Computed values

Task: estimate the DFT (r2SCAN) result for double perovskite La2ZnRhO6.
Answer: Rh–O nearest-neighbor distance 1.98 Å, Zn–O nearest-neighbor distance 2.06 Å and La–O nearest-neighbor distance 2.41 Å

Task: estimate the r²SCAN+U result for BaFe2(SeO3)4 [P2/c, monoclinic].
Answer: Se–O nearest-neighbor distance 1.69 Å, Fe–O nearest-neighbor distance 1.99 Å and Ba–O nearest-neighbor distance 2.77 Å

Q: What does r²SCAN+rVV10 give for SnF4 [I4/mmm, tetragonal]?
A: The Sn–F nearest-neighbor distance is 1.89 Å.

Task: estimate the DFT (r2SCAN) result for MgHf3N4 [Pm-3m, cubic].
Answer: Hf–N nearest-neighbor distance 2.24 Å and Mg–N nearest-neighbor distance 2.24 Å

Task: estimate the DFT (r2SCAN) result for YTa2N4 [Cmcm].
Answer: Ta–N nearest-neighbor distance 2.02 Å and Y–N nearest-neighbor distance 2.35 Å

Task: estimate the DFT (r2SCAN) result for Ca2CuGe2 [C2/m, monoclinic].
Answer: Cu–Ge nearest-neighbor distance 2.50 Å and Ca–Ge nearest-neighbor distance 3.04 Å

Task: estimate the DFT (r2SCAN) result for YCu3O4 [Pm-3n, cubic].
Answer: Cu–O nearest-neighbor distance 1.98 Å and Y–O nearest-neighbor distance 2.42 Å

Task: estimate the DFT (r2SCAN) result for La2NiIrO6 [P21/c].
Answer: Ir–O nearest-neighbor distance 2.00 Å, Ni–O nearest-neighbor distance 2.03 Å and La–O nearest-neighbor distance 2.41 Å

Task: estimate the DFT (r2SCAN) result for Sr3(BO3)P [P63/mmc, hexagonal].
Answer: B–O nearest-neighbor distance 1.38 Å, Sr–O nearest-neighbor distance 2.52 Å and Sr–P nearest-neighbor distance 3.19 Å

Q: What does DFT (r2SCAN) give for Cu6Zn3Sn3Se4S8 [Cm, monoclinic]?
A: The Cu–S nearest-neighbor distance is 2.28 Å, the Zn–S nearest-neighbor distance is 2.35 Å, the Cu–Se nearest-neighbor distance is 2.42 Å and the Sn–S nearest-neighbor distance is 2.45 Å.

Q: What does r²SCAN+rVV10 give for BaSr3Ir [P21]?
A: The Ba–Ir nearest-neighbor distance is 2.80 Å and the Sr–Ir nearest-neighbor distance is 2.91 Å.

Task: estimate the DFT (r2SCAN) result for W17O47 [P2/m, monoclinic].
Answer: W–O nearest-neighbor distance 1.79 Å

Task: estimate the DFT (r2SCAN) result for ZrMnRh2 [P4/mmm, tetragonal].
Answer: Mn–Rh nearest-neighbor distance 2.74 Å and Zr–Rh nearest-neighbor distance 2.74 Å

Task: estimate the DFT (r2SCAN) result for Ba4MnGa2S6F4 [Cmce, orthorhombic].
Answer: Ga–S nearest-neighbor distance 2.24 Å, Mn–S nearest-neighbor distance 2.61 Å and Ba–F nearest-neighbor distance 2.64 Å

Task: estimate the DFT (r2SCAN) result for Sc5TiN6 [C2/m, monoclinic].
Answer: Ti–N nearest-neighbor distance 2.16 Å and Sc–N nearest-neighbor distance 2.22 Å

Task: estimate the DFT (r2SCAN) result for ordered Hf0.8Zr0.2N [I4/m, tetragonal].
Answer: Hf–N nearest-neighbor distance 2.24 Å and Zr–N nearest-neighbor distance 2.27 Å

Task: estimate the DFT (r2SCAN) result for Ba3Nb16O23 [Cmmm, orthorhombic].
Answer: Nb–O nearest-neighbor distance 2.05 Å and Ba–O nearest-neighbor distance 2.88 Å

Task: estimate the DFT (r2SCAN) result for LaZr2F11 [Ibam, orthorhombic].
Answer: Zr–F nearest-neighbor distance 2.03 Å and La–F nearest-neighbor distance 2.42 Å

Q: What does DFT (r2SCAN) give for Y3GaO6 [Cmc21, orthorhombic]?
A: The Ga–O nearest-neighbor distance is 1.83 Å and the Y–O nearest-neighbor distance is 2.19 Å.

Task: estimate the DFT (r2SCAN) result for BaZn(CO3)F2 [P63/m, hexagonal].
Answer: C–O nearest-neighbor distance 1.28 Å, Zn–F nearest-neighbor distance 2.01 Å and Ba–F nearest-neighbor distance 2.84 Å

Q: What does DFT (r2SCAN) give for ScTi4N5 [Immm, orthorhombic]?
A: The Ti–N nearest-neighbor distance is 2.11 Å and the Sc–N nearest-neighbor distance is 2.14 Å.

Q: What does r²SCAN+U give for BaFe4O7 [P63/m, hexagonal]?
A: The Fe–O nearest-neighbor distance is 1.86 Å and the Ba–O nearest-neighbor distance is 2.85 Å.

Task: estimate the DFT (r2SCAN) result for NbCoAs [Pnma, orthorhombic].
Answer: Co–As nearest-neighbor distance 2.33 Å and Nb–As nearest-neighbor distance 2.65 Å

Task: estimate the r²SCAN+rVV10 result for Ba3NbP3O [Pnma, orthorhombic].
Answer: Nb–O nearest-neighbor distance 1.88 Å, Nb–P nearest-neighbor distance 2.38 Å and Ba–O nearest-neighbor distance 2.62 Å

Task: estimate the DFT (r2SCAN) result for Ta4NbC4 [I4/m, tetragonal].
Answer: Ta–C nearest-neighbor distance 2.13 Å and Nb–C nearest-neighbor distance 2.22 Å

Q: What does r²SCAN+rVV10 give for HgCd2S3 [Cc, monoclinic]?
A: The Cd–S nearest-neighbor distance is 2.53 Å and the Hg–S nearest-neighbor distance is 2.55 Å.

Q: What does r²SCAN+rVV10 give for IrI2Cl [C2/m, monoclinic]?
A: The Ir–Cl nearest-neighbor distance is 2.41 Å and the Ir–I nearest-neighbor distance is 2.63 Å.

Q: What does DFT (r2SCAN) give for Zr4N5 [C2/m]?
A: The Zr–N nearest-neighbor distance is 2.10 Å.

Q: What does DFT (r2SCAN) give for YbCu [Pnma]?
A: The nearest-neighbour Cu–Cu distance is 2.50 Å and the Yb–Cu nearest-neighbor distance is 2.93 Å.

Q: What does DFT (r2SCAN) give for Ag2HgSiS4 [I-42m, tetragonal]?
A: The Si–S nearest-neighbor distance is 2.14 Å, the Ag–S nearest-neighbor distance is 2.54 Å and the Hg–S nearest-neighbor distance is 2.59 Å.

Q: What does DFT (r2SCAN) give for CaCu [P21/m, monoclinic]?
A: The nearest-neighbour Cu–Cu distance is 2.44 Å and the Ca–Cu nearest-neighbor distance is 2.99 Å.

Task: estimate the r²SCAN+rVV10 result for Ga2Se5 [C2/m, monoclinic].
Answer: Ga–Se nearest-neighbor distance 2.34 Å and nearest-neighbour Se–Se distance 2.67 Å